Simulation summary

DFT (PBEsol) gives Y2IrAuC [P4/mmm] a density of states within about 0.4 eV of the Fermi energy of 0.380 states/eV per atom, a Hill shear modulus of 64.77 GPa, a Hill Young's modulus E_H of 167.3 GPa, an elastic constant C11 of 223.5 GPa, an elastic constant C12 of 46.83 GPa and an elastic constant C13 of 65.03 GPa.

DFT-LDA gives Al replacing Ni (Al_Ni) (site 5 of 6) in Co5Pt3Ni6 [P3m1] (16.7% Al substitution) a density of states within about 0.4 eV of the Fermi energy of 1.343 states/eV per atom, a spin polarization near E_F of -55.38 %, a total magnetization of the cell of 11.29 μB and a highest spin magnetic moment among all atomic sites of 1.787 μB.

HSE06 hybrid DFT predicts that Bi replacing Sn (Bi_Sn) (site 2 of 3) in Sn3Si8C3 [Cm] (on 1 of 9 sublattice sites) has a density of states within about 0.4 eV of the Fermi energy of 0.138 states/eV per atom.

HSE12s predicts that Ni replacing Cu (Ni_Cu) (next to 4 Cr and 8 Pt) in CrPt4Cu3 [C2/m] (on 1 of 12 sublattice sites) has a density of states within about 0.4 eV of the Fermi energy of 0.306 states/eV per atom, a total magnetization of the cell of 16.06 μB and a highest spin magnetic moment among all atomic sites of 3.372 μB.

DFT (PBEsol) gives Ti4Pt3 [R-3] a density of states within about 0.4 eV of the Fermi energy of 1.040 states/eV per atom.

r2SCAN meta-GGA predicts that Ru2Rh2Co5 [Imm2] has a density of states within about 0.4 eV of the Fermi energy of 1.085 states/eV per atom, a spin polarization near E_F of -21.84 %, a highest spin magnetic moment among all atomic sites of 2.014 μB and a mixing enthalpy with respect to I4/mmm Rh4Co5 and I4/mmm Ru4Co5 of 16.76 meV atom⁻¹.

HSE06 hybrid DFT predicts that a neutral C vacancy (site 2 of 2) in Ti4C3O [Cmmm] (32-atom cell) has a density of states within about 0.4 eV of the Fermi energy of 0.259 states/eV per atom.

DFT (PBEsol) predicts that N replacing O (N_O) (next to 2 Ta) in Ba2FeTaO6 [P4/mmm] (on 1 of 24 sublattice sites) (remark: not the ground state) has a density of states within about 0.4 eV of the Fermi energy of 0.218 states/eV per atom, a spin polarization near E_F of -33.40 % and a highest spin magnetic moment among all atomic sites of 3.254 μB.

v2-sregTM predicts that a neutral W-site vacancy (v_W) (site 1 of 2) in W2MoVSe8 [Pmm2] (cell size N_atoms = 24) (remark: doubtful: a missing or small moment may come from starting with too little spin, or none) has a density of states within about 0.4 eV of the Fermi energy of 0.632 states/eV per atom.

HSE03 predicts that N replacing O (N_O) (next to 2 W) in IrWO5 [Amm2] (2.86% N substitution) has a density of states within about 0.4 eV of the Fermi energy of 0.205 states/eV per atom.

HSE06 hybrid DFT predicts that Pd5InGe [P4/mmm] has a density of states within about 0.4 eV of the Fermi energy of 0.249 states/eV per atom.

WC predicts that a neutral N interstitial defect (N_i) in TaFe4In [F-43m] (cell size N_atoms = 24) has a density of states within about 0.4 eV of the Fermi energy of 0.774 states/eV per atom, a spin polarization near E_F of -14.13 %, a total magnetization of the cell of 24.48 μB and a highest spin magnetic moment among all atomic sites of 1.944 μB.

HSE06 hybrid DFT gives Ge replacing Ga (Ge_Ga) in Ba2GaSn6 [Fm-3m] (on 1 of 4 sublattice sites) a density of states within about 0.4 eV of the Fermi energy of 0.427 states/eV per atom.

mBEEF gives a neutral Rh-on-Nb antisite in NbRhNi4 [F-43m] (24-atom cell) a density of states within about 0.4 eV of the Fermi energy of 0.799 states/eV per atom, a spin polarization near E_F of -32.32 %, a total magnetization of the cell of 10.34 μB and a highest spin magnetic moment among all atomic sites of 0.802 μB.

DFT (PBEsol) gives neutral La on the Ga site (La_Ga) in La2Ga2Sn [P4/mbm] (cell size N_atoms = 30) a density of states within about 0.4 eV of the Fermi energy of 0.683 states/eV per atom.

HSE06 hybrid DFT predicts that Ca4Cu3NiSi8 [C2/m] has a density of states within about 0.4 eV of the Fermi energy of 0.226 states/eV per atom and a mixing enthalpy with respect to P63/mmc CaNiSi2 and P63/mmc CaCuSi2 of -5.956 meV atom⁻¹.

r2SCAN meta-GGA gives a neutral W vacancy (site 2 of 2) in Ta2W3C5 [P-6m2] (40-atom cell) a density of states within about 0.4 eV of the Fermi energy of 0.412 states/eV per atom.

DFT (PBEsol) predicts that La2Pd4BiSb3 [P-4m2] has a density of states within about 0.4 eV of the Fermi energy of 0.424 states/eV per atom.

HSE06 hybrid DFT predicts that Pd replacing Al (Pd_Al) in NiAl2O4 [I4_1/amd] (on 1 of 8 sublattice sites) (remark: doubtful: the cell isn't fully relaxed) has a density of states within about 0.4 eV of the Fermi energy of 0.000 states/eV per atom, a total magnetization of the cell of 7 μB and a highest spin magnetic moment among all atomic sites of 1.728 μB.

AM05 predicts that Sb replacing Si (Sb_Si) in Hf3Si2 [P4/mbm] (on 1 of 12 sublattice sites) has a density of states within about 0.4 eV of the Fermi energy of 0.651 states/eV per atom.

BEEF-vdW gives ZrMoZn4 [F-43m] (remark: doubtful: the average over energy may be far from the value at the Fermi level itself, and can even change the other way) a density of states within about 0.4 eV of the Fermi energy of 0.692 states/eV per atom.

r2SCAN meta-GGA gives a neutral La interstitial (La_i) in BaLaSb [I4/mmm] (cell size N_atoms = 30) a density of states within about 0.4 eV of the Fermi energy of 0.989 states/eV per atom.

r2SCAN meta-GGA gives HfTi3Ir2Al16 [I4mm] a density of states within about 0.4 eV of the Fermi energy of 0.408 states/eV per atom and a mixing enthalpy with respect to P4/mmm Hf2IrAl8 and P4/mmm Ti2IrAl8 of 2.112 meV atom⁻¹.

HSE06 hybrid DFT gives Ir replacing Co (Ir_Co) in Heusler VCo2Ga (25% Ir substitution) a density of states within about 0.4 eV of the Fermi energy of 0.236 states/eV per atom, a spin polarization near E_F of 37.44 %, a total magnetization of the cell of 4.14 μB and a highest spin magnetic moment among all atomic sites of 1.720 μB.

mBEEF gives CuNiP [F-43m] a density of states within about 0.4 eV of the Fermi energy of 0.577 states/eV per atom.

MS-B86bl predicts that a neutral Ta-site vacancy (V_Ta) (6-fold site) in Ta3InB2 [P6_3/mmc] (cell size N_atoms = 36) has a density of states within about 0.4 eV of the Fermi energy of 0.363 states/eV per atom.

HSEsol predicts that a neutral Zn-site vacancy (V_Zn) (site 3 of 3) in Zn12In [C2/m] (cell size N_atoms = 26) has a density of states within about 0.4 eV of the Fermi energy of 0.288 states/eV per atom.

r²SCAN+SOC predicts that La replacing Ca (La_Ca) in CaC6 [P6_3/mmc] (on 1 of 8 sublattice sites) has a density of states within about 0.4 eV of the Fermi energy of 0.197 states/eV per atom.

r²SCAN+rVV10 predicts that Ti substituting for V (site 3 of 3) in Ta4V3Rh [P4/mmm] (1 in 12) has a density of states within about 0.4 eV of the Fermi energy of 1.085 states/eV per atom.

DFT (PBEsol) gives Mn replacing Co (Mn_Co) in Fe4CoAl5 [P4/mmm] (on 1 of 4 sublattice sites) a density of states within about 0.4 eV of the Fermi energy of 1.003 states/eV per atom, a spin polarization near E_F of -53.98 %, a total magnetization of the cell of 12.72 μB and a highest spin magnetic moment among all atomic sites of 2.166 μB.

r2SCAN meta-GGA predicts that Hf3VAl2C2 [P3m1] has a density of states within about 0.4 eV of the Fermi energy of 0.424 states/eV per atom.

HSEsol predicts that GdNiZn [P31m] has a density of states within about 0.4 eV of the Fermi energy of 0.529 states/eV per atom, a spin polarization near E_F of 7.38 % and a highest spin magnetic moment among all atomic sites of 7.163 μB.